Computed values

CoCu2 (I4/mmm), (001) surface, 22.5 Å film
functional: WC
electronic density of states near the Fermi level (within about 0.2 eV): 0.875 states/eV per atom
spin polarization near the Fermi level: -62.12 %
maximum site-projected spin moment: 1.658 μ_B

(11-20)-oriented 211 MAX phase Nb2AlC surface, slab thickness = 4.6 Å
functional: GGA-PBEsol
mean nearest-neighbor separation: 2.265 Å
film thickness (nucleus to nucleus): 2.986 Å
shortest interatomic contact: 2.053 Å

RhAl3 (P4/mmm), (110) surface, 6.1 Å film
functional: DFT-LDA
work function φ: 4.67 eV

Ni3Cl5Br (Cm), ultrathin sheet, 2-layer stack
functional: rev-vdW-DF2
cleavage energy Ecl: 0.24 J/m2